A (001) film of ZrNb2Mo2 (about 9 Å thick (on the ordered crystal's own axes)) was studied in GGA-PBEsol, where its unit cell dimension a equals 3.242 Å, its lattice parameter b equals 22.80 Å, its mean nearest-neighbour distance equals 2.703 Å and its z_max − z_min of the atomic positions equals 7.062 Å.
Within HSE, Cs5AuAsP [R3m] is found to have a bulk modulus of 17 GPa.
Within HSE12s, the (10-10) surface of SrLa2 [P-3m1] (6.6 Å film) (remark: doubtful: it includes the strain energy of another functional's geometry) is found to have an E_surf of 0.63 J/m^2.
A neutral magnesium vacancy defect (12-fold site) in Cu₆Mg₆Ca [P6/mmm] (39-atom supercell) was studied in r²SCAN, where its N(E) within ~0.4 eV of EF equals 0.382 states/eV per atom.